Calculated properties

Task: estimate the ωB97M-V/SMD//B3LYP-D4 result for the Si–N bond-breaking reaction between HF and Si(NH2)3-NHSi(OH)3 (silicon nitride in the cluster approximation) under aqueous conditions (associative pathway, 3 additional explicit waters, etchant concentration 1 mol/L) (remark: this method missed its lab check; probably overstates the barrier, as another protonated group would leave first; ωB97M-V's Si-N barriers are far below those from measured etch rates).
Answer: Gibbs energy barrier at 25 °C (largest rise from the reactants or any minimum reached first) 41.4 kJ/mol and log10 of the Eyring rate per bond in s⁻¹ (25 °C, 1 mol/L of etchant) 5.5

Task: estimate the r²SCAN-D4/SMD//B3LYP-D4 result for the Si–H bond-breaking reaction of SiH(GeH3)F–H, a cluster model for SiGe, with HF2⁻(aq) (associative pathway, 3 additional explicit waters, etchant concentration 1 mol/L) (remark: this method missed its lab check).
Answer: Gibbs energy barrier at 25 °C (largest rise from the reactants or any minimum reached first) 42.8 kJ/mol and log10 of the Eyring rate per bond in s⁻¹ (25 °C, 1 mol/L of etchant) 5.3

Q: What does LC-ωPBE-D3(BJ)/SMD//B3LYP-D4 give for H2O2-mediated In–O bond scission in the In2O3 model cluster In(OH)F(H2O)-OIn(OH)2(H2O) in water without cleavage of the etchant's O–O bond (explicit solvation by 3 further H2O, 1 mol dm⁻³ etchant, mechanism in which the metal first coordinates the new ligand) (remark: this method missed its lab check; the metal has fewer neighbors than in many solids, so may react far more easily than its film; the metal may hold too few waters; ωB97M-V's barriers on metals are below measured ones; forms with a further bridge, which can be much lower, were left out)?
A: The Gibbs energy barrier at 25 °C (largest rise from the reactants or any minimum reached first) is 51.9 kJ/mol and the log10 of the Eyring rate per bond in s⁻¹ (25 °C, 1 mol/L of etchant) is 3.7.

Task: estimate the ωB97M-V/C-PCM//B3LYP-D4 result for Ge-Si bond breaking by H2O in the water-solvated GeH2(OH)-SiH3 cluster model of SiGe (direct reaction in pure water with no adduct, 3 more waters included explicitly, alternative to the lowest route found) (remark: this method missed its lab check; ωB97M-V's barriers for Ge and SiGe are far above those from measured etch rates).
Answer: Gibbs energy barrier at 25 °C (largest rise from the reactants or any minimum reached first) 182.4 kJ/mol

Task: estimate the ωB97M-V/SMD//B3LYP-D4 result for the aqueous cleavage of the Sn-O bond of Sn(OH)3-OSn(OH)3 (a cluster model of SnO2) by HF2⁻ (no further explicit waters, etchant at 1 mol/L, an alternative to the lowest path found, a path on which the metal first binds the new group) (remark: this method missed its lab check; the metal has fewer neighbors than in many solids, so may react far more easily than its film; the metal may hold too few waters; with so few waters the separated reactants lie too high, so the etchant seems too reactive; ωB97M-V's barriers on metals are below measured ones; forms with a further bridge, which can be much lower, were left out).
Answer: Gibbs energy barrier at 25 °C (largest rise from the reactants or any minimum reached first) 111.9 kJ/mol

Q: What does PBE0-D3(BJ)/SMD//B3LYP-D4 give for acid hydrolysis of the Si–O bond in the SiO2 cluster model Si(OH)2F-OSiH3 by aqueous H3O⁺ (associative alternative to the lowest reaction path identified, at 1 M etchant with 4 more explicit waters) (remark: this method missed its lab check; probably too high, as the hydronium must stay beside the bond)?
A: The Gibbs energy barrier at 25 °C (largest rise from the reactants or any minimum reached first) is 69.7 kJ/mol.

Q: What does ωB97M-V/SMD//B3LYP-D4 give for the Si–N bond-breaking reaction between H3PO4 and Si(NH2)3-NHSiH3 (silicon nitride in the cluster approximation) under aqueous conditions (associative pathway, 3 additional explicit waters, etchant concentration 1 mol/L) (remark: this method missed its lab check; probably overstates the barrier, as another protonated group would leave first; ωB97M-V's Si-N barriers are far below those from measured etch rates)?
A: The Gibbs energy barrier at 25 °C (largest rise from the reactants or any minimum reached first) is 57.0 kJ/mol and the log10 of the Eyring rate per bond in s⁻¹ (25 °C, 1 mol/L of etchant) is 2.8.

Q: What does r²SCAN-D4/SMD//B3LYP-D4 give for acid hydrolysis of the Si–N bond in the silicon nitride cluster model Si(NH2)2F-NHSiH3 by H3O⁺ in aqueous solution (associative pathway, 6 additional explicit waters, etchant concentration 1 mol/L) (remark: this method missed its lab check; probably overstates the barrier, as another protonated group would leave first; ωB97M-V's Si-N barriers are far below those from measured etch rates)?
A: The Gibbs energy barrier at 25 °C (largest rise from the reactants or any minimum reached first) is 26.3 kJ/mol and the log10 of the Eyring rate per bond in s⁻¹ (25 °C, 1 mol/L of etchant) is 8.2.

Q: What does ωB97M-V/C-PCM//B3LYP-D4 give for the aqueous cleavage of the Si-C bond of Si(OH)F2-CH3 (a cluster model of a low-k organosilicate) by HF2⁻ (3 further explicit waters, etchant at 1 mol/L, associative path) (remark: this method missed its lab check; B3LYP-D4 and ωB97M-V disagree, so the saddle may be misplaced)?
A: The Gibbs energy barrier at 25 °C (largest rise from the reactants or any minimum reached first) is 125.7 kJ/mol and the log10 of the Eyring rate per bond in s⁻¹ (25 °C, 1 mol/L of etchant) is -9.2.

Q: What does ωB97M-V/C-PCM//B3LYP-D4 give for the oxidative attack of peracetic acid on the Si–Ge bond of Si(GeH3)2(OH)–GeH3 (a cluster mimicking SiGe) in aqueous medium (microsolvated by 3 additional H2O, c(etchant) = 1 mol/L, oxidation in multiple steps) (remark: this method missed its lab check; ωB97M-V's barriers for Ge and SiGe are far above those from measured etch rates)?
A: The Gibbs energy barrier at 25 °C (largest rise from the reactants or any minimum reached first) is 93.1 kJ/mol and the log10 of the Eyring rate per bond in s⁻¹ (25 °C, 1 mol/L of etchant) is -3.5.

Q: What does PBE0-D3(BJ)/SMD//B3LYP-D4 give for the OH⁻-induced splitting of the Si–N bond of the water-solvated silicon nitride cluster SiF3-NH2 (associative pathway, 3 additional explicit waters, etchant concentration 1 mol/L) (remark: this method missed its lab check; ωB97M-V's Si-N barriers are far below those from measured etch rates)?
A: The Gibbs energy barrier at 25 °C (largest rise from the reactants or any minimum reached first) is 40.9 kJ/mol and the log10 of the Eyring rate per bond in s⁻¹ (25 °C, 1 mol/L of etchant) is 5.6.

Task: estimate the ωB97M-V/C-PCM//B3LYP-D4 result for the Si–Si bond-breaking reaction of NH4⁺/F⁻ with Si(SiH3)2(OH)-SiH3, a cluster model for silicon, in water (3 additional explicit water molecules, 1 M preassociated etchant, associative pathway) (remark: this method missed its lab check).
Answer: Gibbs energy barrier at 25 °C (largest rise from the reactants or any minimum reached first) 62.8 kJ/mol and log10 of the Eyring rate per bond in s⁻¹ (25 °C, 1 mol/L of preassociated etchant) 1.8

Q: What does LC-ωPBE-D3(BJ)/SMD//B3LYP-D4 give for the aqueous cleavage of the Zn-O bond of Zn(OH)(H2O)2-OIn(OH)2(H2O) (a cluster model of an oxide of In, Ga, Zn or Sn, such as IGZO or ITO) by HF with H3O⁺ (3 further explicit waters, etchant at 1 mol/L, its parts already together, a path on which the metal first binds the new group) (remark: this method missed its lab check; the metal has fewer neighbors than in many solids, so may react far more easily than its film; the metal may hold too few waters; ωB97M-V's barriers on metals are below measured ones; forms with a further bridge, which can be much lower, were left out)?
A: The Gibbs energy barrier at 25 °C (largest rise from the reactants or any minimum reached first) is 43.3 kJ/mol and the log10 of the Eyring rate per bond in s⁻¹ (25 °C, 1 mol/L of preassociated etchant) is 5.2.

Q: What does PBE0-D3(BJ)/SMD//B3LYP-D4 give for NH2O⁻-induced Si–O bond scission in Si(CH3)3–OSiH3 (low-k OSG cluster model) in aqueous solution (associative pathway, 3 additional explicit waters, etchant concentration 1 mol/L) (remark: this method missed its lab check)?
A: The Gibbs energy barrier at 25 °C (largest rise from the reactants or any minimum reached first) is 65.1 kJ/mol and the log10 of the Eyring rate per bond in s⁻¹ (25 °C, 1 mol/L of etchant) is 1.4.

Task: estimate the ωB97M-V/C-PCM//B3LYP-D4 result for the cleavage of the Ga–O bond of [Ga(OH)3-OSi(OH)3]⁻ (a cluster model for gallium silicate) by HF2⁻ in water (+3 explicit H₂O, c(etchant) = 1 mol/L, metal first coordinates the entering group, alternative to the most favorable path found) (remark: this method missed its lab check; continuum solvation is poor at so high a charge; the metal has fewer neighbors than in many solids, so may react far more easily than its film; the metal may hold too few waters; ωB97M-V's barriers on metals are below measured ones; forms with a further bridge, which can be much lower, were left out).
Answer: Gibbs energy barrier at 25 °C (largest rise from the reactants or any minimum reached first) 39.9 kJ/mol

Q: What does PBE0-D3(BJ)/SMD//B3LYP-D4 give for the aqueous cleavage of the Si-N bond of Si(NH2)3-N(SiH3)2 (a cluster model of silicon nitride) by NH2OH (by its O) (3 further explicit waters, etchant at 1 mol/L, associative path) (remark: this method missed its lab check; ωB97M-V's Si-N barriers are far below those from measured etch rates)?
A: The Gibbs energy barrier at 25 °C (largest rise from the reactants or any minimum reached first) is 66.4 kJ/mol and the log10 of the Eyring rate per bond in s⁻¹ (25 °C, 1 mol/L of etchant) is 1.2.

Q: What does r²SCAN-D4/SMD//B3LYP-D4 give for the breaking of the Ge-Si bond in a cluster model of SiGe, Ge(OH)2F-SiH3, on reaction with F⁻ in the aqueous phase (associative pathway, 3 additional explicit waters, etchant concentration 1 mol/L) (remark: this method missed its lab check; B3LYP-D4 and ωB97M-V disagree, so the saddle may be misplaced; ωB97M-V's barriers for Ge and SiGe are far above those from measured etch rates)?
A: The Gibbs energy barrier at 25 °C (largest rise from the reactants or any minimum reached first) is 146.5 kJ/mol and the log10 of the Eyring rate per bond in s⁻¹ (25 °C, 1 mol/L of etchant) is -12.9.

Task: estimate the r²SCAN-D4/SMD//B3LYP-D4 result for the breaking of the Si-N bond in a cluster model of SiBN, Si(OH)3-NHBH2, on reaction with F⁻ in the aqueous phase (associative pathway, 3 additional explicit waters, etchant concentration 1 mol/L) (remark: this method missed its lab check; ωB97M-V's Si-N barriers are far below those from measured etch rates).
Answer: Gibbs energy barrier at 25 °C (largest rise from the reactants or any minimum reached first) 84.0 kJ/mol and log10 of the Eyring rate per bond in s⁻¹ (25 °C, 1 mol/L of etchant) -1.9

Q: What does PBE0-D3(BJ)/SMD//B3LYP-D4 give for the aqueous cleavage of the Si-Ge bond of SiH2(GeH3)-GeH3 (a cluster model of SiGe) by F⁻ (3 further explicit waters, etchant at 1 mol/L, associative path) (remark: this method missed its lab check; ωB97M-V's barriers for Ge and SiGe are far above those from measured etch rates)?
A: The Gibbs energy barrier at 25 °C (largest rise from the reactants or any minimum reached first) is 87.0 kJ/mol and the log10 of the Eyring rate per bond in s⁻¹ (25 °C, 1 mol/L of etchant) is -2.4.

Task: estimate the ωB97M-V/C-PCM//B3LYP-D4 result for acid hydrolysis of the Si–N bond in the SiCN cluster model Si(NH2)3-NHCH3 by aqueous H3O⁺ (associative alternative to the lowest reaction path identified, at 1 M etchant with 3 more explicit waters) (remark: this method missed its lab check; ωB97M-V's Si-N barriers are far below those from measured etch rates).
Answer: Gibbs energy barrier at 25 °C (largest rise from the reactants or any minimum reached first) 35.4 kJ/mol

Q: What does PBE0-D3(BJ)/SMD//B3LYP-D4 give for the oxidation of the Ge–Si bond in the SiGe cluster model GeH(OH)2-SiH3 by H2O2 in aqueous solution (microsolvated by 3 additional H2O, c(etchant) = 1 mol/L, oxidation in multiple steps) (remark: this method missed its lab check; ωB97M-V's barriers for Ge and SiGe are far above those from measured etch rates)?
A: The Gibbs energy barrier at 25 °C (largest rise from the reactants or any minimum reached first) is 85.0 kJ/mol and the log10 of the Eyring rate per bond in s⁻¹ (25 °C, 1 mol/L of etchant) is -2.1.

Q: What does r²SCAN-D4/SMD//B3LYP-D4 give for the breaking of the Si-Ge bond in a cluster model of SiGe, SiH(SiH3)2-GeH3, on reaction with F⁻ in the aqueous phase (associative pathway, 3 additional explicit waters, etchant concentration 1 mol/L) (remark: this method missed its lab check; ωB97M-V's barriers for Ge and SiGe are far above those from measured etch rates)?
A: The Gibbs energy barrier at 25 °C (largest rise from the reactants or any minimum reached first) is 100.6 kJ/mol and the log10 of the Eyring rate per bond in s⁻¹ (25 °C, 1 mol/L of etchant) is -4.8.

Q: What does ωB97M-V/C-PCM//B3LYP-D4 give for the Si(SiH3)F2-SiH3 + CH3CO3H reaction (aqueous Si-Si oxidation, cluster model of Si) (microsolvated by 3 additional H2O, c(etchant) = 1 mol/L, oxidation in multiple steps) (remark: this method missed its lab check)?
A: The Gibbs energy barrier at 25 °C (largest rise from the reactants or any minimum reached first) is 72.2 kJ/mol and the log10 of the Eyring rate per bond in s⁻¹ (25 °C, 1 mol/L of etchant) is 0.2.

Q: What does LC-ωPBE-D3(BJ)/SMD//B3LYP-D4 give for the aqueous cleavage of the Y-O bond of YCl2(H2O)-OY(OH)2(H2O) (a cluster model of Y2O3) by HF with H3O⁺ (3 further explicit waters, etchant at 1 mol/L, its parts already together, a path on which the metal first binds the new group) (remark: this method missed its lab check; the metal has fewer neighbors than in many solids, so may react far more easily than its film; the metal may hold too few waters; ωB97M-V's barriers on metals are below measured ones; forms with a further bridge, which can be much lower, were left out)?
A: The Gibbs energy barrier at 25 °C (largest rise from the reactants or any minimum reached first) is 57.0 kJ/mol and the log10 of the Eyring rate per bond in s⁻¹ (25 °C, 1 mol/L of preassociated etchant) is 2.8.